compound, case, functional, average Bader charge of Zr [e], average Bader charge of O [e], average Bader charge of N [e], average Bader charge of H [e]
antipolar orthorhombic (Pbca) ZrO2 with N on 3.12% of the anion sites and H on 3.12% of the anion sites, "σ = 0, Zr32O60N2H2 supercell", r2SCAN+rVV10, 2.67, -1.35, -1.67, -0.65